C$_{20}$H$_{16}$Br$_{2}$ in P$\bar{1}$, #2
functional: r2SCAN+D3(BJ)
CBM effective mass: 1.54 m_e

Zr$_{4}$Mg$_{2}$CN in P$\bar{3}$m1, #164
functional: hybrid DFT (HSE06)
remark: doubtful: it includes the strain energy of another functional's geometry
enthalpy of formation: -0.78 eV/atom

SnIr in P2$_{1}$/c, #14
functional: DFT (r2SCAN)
ρ$_{calc}$: 14.52 g/cc
mean nearest-neighbour distance: 2.677 Å
unit cell dimension a: 5.092 Å
lattice parameter b: 5.041 Å
unit-cell parameter c: 6.219 Å
interaxial angle β in the conventional cell: 117.0 deg

Ni$_{4}$YB in P6/mmm, #191, (0001) biaxial strain, ε$_{∥}$ = +1%, ε$_{⊥}$ = 0
functional: DFT (r2SCAN)
mean nearest-neighbour distance: 2.245 Å
shortest center-to-vertex distance in the B coordination polyhedron: 2.028 Å
distance from boron to the furthest atom in its first coordination sphere: 2.028 Å

Al$_{4}$Co$_{8}$Nb$_{3}$Hf in Pm$\bar{3}$m, #221
functional: MACE-MPA-0 (machine-learned potential)
remark: without LO-TO splitting
maximum zone-center phonon frequency (no LO-TO splitting): 343 cm^-1

CuPt$_{3}$Ge$_{6}$ in R$\bar{3}$m, #166
functional: PET-OMat-S (machine-learned potential)
enthalpy of formation: -0.29 eV/atom

Hg$_{3}$Mg$_{2}$Te$_{5}$ in I$\bar{4}$m2, #119, +0.8% biaxial strain parallel to (001)
functional: DFT-PBEsol
remark: doubtful: the gap is so narrow that the bands may be inverted
hole effective mass (harmonic mean over directions): 0.092 m_e

B1 HfN
functional: DFT (r2SCAN)
remark: doubtful
relative total energy (P63/mmc phase taken as zero): -19.63 meV per atom